{"formula": "organosilicate glass (SiCOH) with one methyl group to three Si (modelled as Si30C10O55H30)", "case": "reaction Si-O + CH3OH → Si-OCH3 + H-O of one molecule with one Si-O bond, at one 1.62 Å bond picked as typical, with the attacked Si bonded to 4 O, and the leaving O to 2 Si at an angle of 136° to the bond", "xc": "transition-state theory on r²SCAN+rVV10", "remark": "not checked against measurements; the glass is a bond-switching model; the highest of 2 saddles; no tunnelling or back reaction", "pre-exponential factor including the ZPE term at 25 °C (log10 of the value in s⁻¹)": 13.8, "log10 of the rate constant in s⁻¹ from the pre-reaction complex at 400 °C": 1.3, "log10 per-bond rate (s⁻¹, equilibrated with 1 bar of gas, 400 °C)": -7.6, "pre-exponential factor including the ZPE term at 400 °C (log10 of the value in s⁻¹)": 12.7, "log10 of the rate constant in s⁻¹ from the pre-reaction complex at 900 °C": 5.8, "log10 per-bond rate (s⁻¹, equilibrated with 1 bar of gas, 900 °C)": -2.7}
{"formula": "a-SiOCN containing 11 at.% H (Si40O40N18C10H14 cell)", "case": "reaction Si-O + HCl → Si-Cl + H-O of one molecule with one Si-O bond, at one 1.66 Å bond picked as typical, with the attacked Si bonded to 2 O, 1 N and 1 C, and the leaving O to 2 Si at an angle of 120° to the bond", "xc": "transition-state theory on r²SCAN+rVV10", "remark": "not checked against measurements; the glass is a bond-switching model; the highest of 2 saddles; rough, as the saddle's unstable mode wasn't resolved; no tunnelling or back reaction", "pre-exponential factor including the ZPE term at 25 °C (log10 of the value in s⁻¹)": 11.4, "log10 of the rate constant in s⁻¹ from the pre-reaction complex at 400 °C": -4.3, "log10 per-bond rate (s⁻¹, equilibrated with 1 bar of gas, 400 °C)": -11.3, "pre-exponential factor including the ZPE term at 400 °C (log10 of the value in s⁻¹)": 12.0, "log10 of the rate constant in s⁻¹ from the pre-reaction complex at 900 °C": 2.9, "log10 per-bond rate (s⁻¹, equilibrated with 1 bar of gas, 900 °C)": -4.1}